First-principles data

r2SCAN predicts that RhCa3 (P63/m, No. 176) has a shear modulus of 13.6 GPa, a Young's modulus of 34.9 GPa, a Poisson ratio of 0.28, a density of 3.08 g/cm³, a hydrostatic bulk modulus of 24.6 GPa and a universal anisotropy index of 2.1.